Simulation summary

monoclinic zirconium oxide, Nb$_{\mathrm{Zr}}$–La$_{\mathrm{Zr}}$, charge +1, spin 1/2, about C1 symmetry, nucleus: La with 7 O at 2.31 to 2.43 Å, part of the defect, 4.39 Å from the atom with the most spin | PBEsol on HSE06 geometries (remark: a lower, rearranged state exists; the isotropic part lacks core polarization) | isotropic HFCC for lanthanum-139: 90.5 MHz | axial component T of the ¹³⁹La A-tensor (A∥ = a$_{iso}$ + 2T): 44.1 MHz
amorphous Ga-Zn mixed oxide with a molar Ga-to-Zn ratio of 1:5, Zn atom (bonded to 5 O; to 4 O without the defect; 3.99 Å from the defect) at interstitial H (charge -1; as a hydroxyl; nearest metals Zn at 2.3 Å, Zn at 2.4 Å, Zn at 2.6 Å, Ga at 2.6 Å and Zn at 2.6 Å) | LAK on r2SCAN geometries (remark: such values missed their lab check; a learned potential made the glass; metals trap two of the electrons, and in HSE06 such forms are almost never as stable as charge +1; includes a lasting rearrangement of the glass) | QCC C_Q for Zn-67: -25.9 MHz
reaction Ru(C6H6)(chd)* → Ru(cyclo[CH2CHCHCHCHCH])(C6H6)* + H* on Ru(10-15) precovered with 5.9 CO per nm², 1.69 nm² cell, chd: 1,3-cyclohexadiene | harmonic transition-state theory on rev-vdW-DF2 (remark: this method missed its lab check on clean surfaces' barriers; an adsorbate's ring lies on the surface, and has nearly left its metal; may be too fast, as any rise to the separated fragments isn't counted) | log10 k$_{fwd}$ (s⁻¹) at 200 °C: 8.4 | log10 k$_{fwd}$ (s⁻¹) at 300 °C: 9.2 | log10 k$_{fwd}$ (s⁻¹) at 400 °C: 9.7
an O vacancy near the interface of HfO2/SiO2 on Si(110), 1.9 Å into the amorphous SiO2 from interface 1, the upper (110) face of Si against SiO2, at a site bonded to 2 Si | TASK (remark: one site in one model; one charge is only metastable; a nearby site is lower; a lower state of another sort isn't counted; the same calculation in HSE06 missed its lab check) | E$_{t}$ − E$_{v}$ (+1/0), Si: -1.35 eV